DFT results

compound	space group	functional	remark	conduction-band effective mass [m_e]
SrLa2TiO6	R-3	LDA	doubtful	1.80